Within HISS, Mg(Hf)-Ti(Hf) in monoclinic hafnium oxide (spin state with total moment 1 μB for defect charge -1 and 0 μB for defect charge -2) (remark: one charge is never the lowest (negative U); such values missed their lab check) is found to have a PL FWHM (0 K, electron capture, initial charge -1) of 0.58 eV.